Computed values

the Σ11 (554)/(-1-18)[1-10] asymmetric tilt grain boundary in bcc Ta was studied in r2SCAN (remark: this method missed its lab check), where its grain boundary energy equals 1.488 J/m² and its excess volume per area equals 0.12 Å.
An O atom (bonded to 1 Ga and 2 Zn; 3.70 Å from the defect) at an O vacancy holding two H (charge +2; as one H on metal and a hydroxyl; the missing O was bonded to 1 In, 1 Ga and 2 Zn; nearest metals In at 2.0 Å, Zn at 2.2 Å, Zn at 2.4 Å, Ga at 2.6 Å and Zn at 3.5 Å) in amorphous InGaZnO_x (In/Ga/Zn molar ratio 1/1/2) was studied in HSE06 on r²SCAN geometries (remark: such values missed their lab check; a learned potential made the glass; includes a lasting rearrangement of the glass), where its quadrupole coupling C_Q of ¹⁷O equals 4.24 MHz.
Within RPBE//rev-vdW-DF2, Ta(CO)3* → Ta(CO)2* + CO* on Si-terminated TaSi2(10-12) is found to have an activation barrier from the adsorbed reactant of 0.47 eV.
Within r²SCAN+rVV10, SiHCl3 on bare CoSi2(111) terminated by a Si-Co-Si trilayer (associative (non-dissociative) adsorption at 0.91 nm⁻²) (remark: at best metastable, as a reacted form is lower in r2SCAN+rVV10) is found to have a shortest nonbonded distance from adsorbate Cl to surface Si of 3.86 Å, a largest change in Si-Cl bond length on adsorption of 0.002 Å and a largest change in Si-H bond length on adsorption of 0.000 Å.
the surface dissociation step CHNH2* + * → CHNH* + H* on Hf/N-terminated HfN(100) was studied in RPBE//rev-vdW-DF2 (remark: not checked against measurements; the program warned about an electronic state), where its reaction energy (each species adsorbed separately) equals -1.17 eV.
Within PBE0-D3(BJ)/SMD//B3LYP-D4, the aqueous cleavage of the Si-N bond of SiH2(NH2)-NHSiH3 (a cluster model of hydrogen-rich nitride or polysilazane) by acid hydrolysis with H3O⁺ (3 further explicit waters, etchant at 1 mol/L, associative path) (remark: this method missed its lab check) is found to have a Gibbs energy of the reactant complex relative to the separated reactants (25 °C) of -10.8 kJ/mol, a Gibbs energy of the first intermediate relative to the separated reactants (adduct, 25 °C) of -20.0 kJ/mol, a Gibbs energy of the second intermediate relative to the separated reactants (adduct, 25 °C) of -11.2 kJ/mol, a Gibbs energy of the third transition state relative to the separated reactants (H transfer, 25 °C) of -6.3 kJ/mol, a Gibbs energy of the third intermediate relative to the separated reactants (adduct, 25 °C) of -48.3 kJ/mol and a Gibbs energy of the product complex relative to the separated reactants (25 °C) of -60.2 kJ/mol.
Within HSE06 ΔSCF on r²SCAN geometries, an O atom (neighbours Zn at 1.86 Å (which has 3 O), Ga at 1.87 Å (4 O), Ga at 1.97 Å (4 O); 2.21 Å from the defect) at an O vacancy (charge +2; the missing O was bonded to 1 Ga and 3 Zn; nearest metals Ga at 2.1 Å, Zn at 2.2 Å, Zn at 2.4 Å, Zn at 3.1 Å and Zn at 3.1 Å) in amorphous ternary oxide containing gallium and zinc in a mole ratio of 1 to 2 (remark: not checked against measurements; a learned potential made the glass; without the cell's charged background, about 0.2 eV higher per unit of positive charge) is found to have a core-level O 1s binding-energy shift (relative to its element's mean in the defect-free film) of 0.67 eV.
Within HSE06 ΔSCF on r²SCAN geometries, a complex of a H interstitial defect and an O vacancy defect in alpha-quartz SiO2 (charge +1, atom: O with 3 Si at 1.77 to 1.82 Å, 1.8 Å from the defect) (remark: such values missed their lab check) is found to have a core-level O 1s binding-energy shift (relative to the perfect crystal) of 3.05 eV.
Within RPBE ΔSCF on r²SCAN+rVV10 geometries, a Mg atom (bonded to 6 C, and to O of the surface) of intact adsorbed MgCp2 on O-precovered Ru(0001) (0.25 ML, hcp sites, 2×2) (coverage = 0.99/nm2) (remark: its lab check passed, but had no case like this; partly dissociated, with a bond stretched by over 18%; its calibration, in a metal, may not carry over) is found to have a core-level Mg 2p3/2 binding energy (from the Fermi level, calibrated to one measured line) of 50.63 eV.
A C interstitial defect in beta-Ga2O3 (total spin moment of 0 μB in the 0 charge state and 1 μB in the -1 charge state, with a metastable structure in the 0 charge state) was studied in DD-r²SCAN, where its mass-weighted displacement ΔQ between the charge states (0/-1) equals 7.71 amu^½ Å and its largest displacement of an atom between the charge states (0/-1) equals 1.34 Å.
A C atom (bonded to 3 H and C) of intact adsorbed acetic acid on a-InGaZnO4 functionalized with OH at 6.9 groups/nm² (coverage = 0.86/nm2) was studied in r²SCAN ΔSCF on r²SCAN+rVV10 geometries (remark: its lab check passed, but had no case like this; one small patch, and a learned potential made the glass; the surface is metastable, as it has a lower form), where its core-level C 1s binding energy (from the vacuum level of the adsorbate-free surface, calibrated to one measured line) equals 290.56 eV.
Within RPBE//rev-vdW-DF2, the reaction CCHCHCHCO* → CCHCHCHC* + O* on Rh(111) is found to have an activation barrier from the adsorbed reactant of 1.41 eV.
A Pt interstitial in PtAl2 intermetallic (space group Fm-3m) was studied in LAK + defect scattering theory (remark: not checked against measurements; spin-orbit coupling would change it), where its residual resistivity in the dilute limit equals 4.44 μΩ cm per at.%.
The reaction Y-O + H2O → Y-OH + H-O of one molecule with one Y-O bond in vitreous Y2Si2O7 (at one 2.39 Å bond picked for a low transition state, with the attacked Y bonded to 8 O, and the leaving O to 1 Si and 2 Y at angles of 92° and 112° to the bond, before the molecule comes) was studied in r²SCAN+rVV10 (remark: a learned potential made the glass), where its Bader charge of the attacked Y equals 2.27 e and its Bader charge of the leaving O equals -1.57 e.
a substitutional H on an O site in amorphous gallium zinc oxide (Ga/Zn = 5/1) (site-averaged value) was studied in HSE06 (relaxed in HSE06) (remark: a learned potential made the glass; not checked against measurements), where its reaction energy per H of filling the vacancy from H2 gas (negative if favourable) (charge 0 when empty and +1 when filled, Fermi level at the conduction band minimum) equals 0.48 eV and its reaction energy per H of filling the vacancy from H2 gas (negative if favourable) (charge +2 when empty and +1 when filled, Fermi level at the conduction band minimum) equals -1.07 eV.
Within rev-vdW-DF2, WF adsorbed on W(110) is found to have a net Bader charge on the adsorbate of -0.14 e, a work function change on adsorption (one adsorbate per 1.14 nm²) of 0.42 eV and a highest harmonic wavenumber of the adsorbate of 616 cm-1.
Within rev-vdW-DF2, an ordered monolayer of the thiol C12H23F3S (R-SH → RS* + ½ H2, R = 12,12,12-trifluorododecyl) on clean Cu(111) (areal density 3.04 nm⁻², 1-molecule supercell) (remark: this kind of calculation missed its lab check; without the metal adatoms that real thiolates bind) is found to have a monolayer thickness (from the uncoated surface's top atom to the molecules', not counting H) of 10.8 Å.
Within r²SCAN-D4//ωB97X-D3(BJ), the gas-phase protolysis Ni(CH2CHCH2)Cp + CH3OH → Ni(CH2CHCH2)(CH3O) + CpH (remark: the same calculation in ωB97M-V missed its lab check on activation energies; the saddle lies below the separated products) is found to have an activation enthalpy at 298 K (from separated reactants, singlet path) of 66.3 kJ/mol.
gaseous Ru(dmbd)(CO)⁻ (doublet, anion of: carbonyl(2,3-dimethylbutadiene)ruthenium) was studied in ωB97X-D3(BJ), where its shortest Ru-C distance (center to ligand) equals 1.834 Å, its longest Ru-C distance (center to ligand) equals 2.177 Å and its C-Ru-dmbd angle equals 135 degrees.
Within HSE06-D3//r²SCAN+rVV10, Si2H6 adsorbed on amorphous HfO2 with 6.7 OH per nm² (coverage 0.84 per nm², intact) (remark: not checked against measurements; one small patch, and a learned potential made the glass) is found to have an adsorption energy (negative if bound) of -0.79 eV.
Within r²SCAN+rVV10, Al(NMe2)3 adsorbed on TiN(111), with a full layer of NH in the places of the next N (coverage 1.08 per nm², intact) (remark: not checked against measurements; an idealized termination; counts from the monomer, though the vapour can be largely dimers) is found to have an adsorption energy (negative if bound) of -1.15 eV.
Within DD-RSH-CAM, a substitutional Mo impurity at the Al site in ordered In0.75Al0.25As (space group P-43m) (atomically ordered alloy) (remark: spin-orbit coupling matters here, and is left out; less sure for a partly filled d or f shell) is found to have a transition level above valence band (+1/0) of 0.96 eV and a transition level below conduction band (+1/0) of 0.19 eV.
The reaction Si-H* + SiH2(NEt2)2 → Si-SiH2(NEt2)* + HNEt2 (ligand exchange on a hydrogen-ended surface) on (111) face of silicon with one hydrogen atom chemisorbed on every outermost atom (1.15 nm² surface cell) was studied in r²SCAN+rVV10, where its zero-point correction to the activation barrier (from the adsorbed state) equals 0.11 eV, its zero-point correction to the transition-state energy (relative to the separated reactants) equals 0.12 eV, its zero-point correction to the adsorption energy before reaction equals 0.01 eV and its zero-point correction to the reaction energy (from the separated reactants to the separated products) equals 0.07 eV.
gaseous VS2 (name: vanadium disulfide) was studied in r²SCAN-D4//ωB97X-D3(BJ) (remark: not checked against measurements), where its adiabatic ionization energy (the cation is rearranged) equals 7.91 eV, its vertical electron affinity equals 2.30 eV and its adiabatic electron affinity equals 2.56 eV.